Computed values

Within PBE+D3(BJ), trigonal Mo3 S6 Se2 Sn1 (P3m1, no. 156) is found to have an E_form of -0.7 eV/atom.

tetragonal intermetallic AuIn3 (I4/mmm, no. 139) was studied in SevenNet-l3i5 (machine-learned potential), where its E_form equals 0.0 eV/atom.

Within PBEsol, rhombohedral Al2 As1 P1 (R3m, no. 160) is found to have an E_form of -0.5 eV/atom.

tetragonal cadmium iron fluoride (CdFe2F8) (I422, no. 97) was studied in PBE+U, where its E_form equals -2.4 eV/atom.

orthorhombic intermetallic ThCoAl4 (Cmcm, no. 63) was studied in PET-OMat-S (machine-learned potential), where its E_form equals -0.5 eV/atom.

TaWS2Se2 (P3m1) was studied in LDA, where its E_form equals -0.9 eV/atom.

monoclinic strontium calcium chromium oxide (SrCa3Cr4O12) (Pm, no. 6) was studied in PBE+U, where its E_form equals -2.6 eV/atom.

HfTiNbN3 (P3m1) was studied in PBE, where its E_form equals -1.5 eV/atom.